Simulation summary

Compound & Symmetry & Functional & Remark & Result \\
\hline
hexagonal HfOsGe (hafnium osmium germanide) & P$\bar{6}$2m, No. 189 & r2SCAN & not checked against measurements; the lattice has imaginary phonons at 295 K in one or more functionals & Hf s contribution to the projected density of states at the Fermi level 1 %; Hf p contribution to the projected density of states at the Fermi level 1 %; Hf d-state weight in the summed PDOS at E$_F$ 36 %; Os s contribution to the projected density of states at the Fermi level 1 %; Os p contribution to the projected density of states at the Fermi level 2 %; Os d-state weight in the summed PDOS at E$_F$ 42 % \\
hexagonal TiRuP (titanium ruthenium phosphide) & P$\bar{6}$2m, No. 189 & r2SCAN & not checked against measurements; the lattice has imaginary phonons at 295 K in one or more functionals & Ti p contribution to the projected density of states at the Fermi level 1 %; Ti d-state weight in the summed PDOS at E$_F$ 56 %; Ru s contribution to the projected density of states at the Fermi level 1 %; Ru p contribution to the projected density of states at the Fermi level 2 %; Ru d-state weight in the summed PDOS at E$_F$ 31 %; P s contribution to the projected density of states at the Fermi level 1 % \\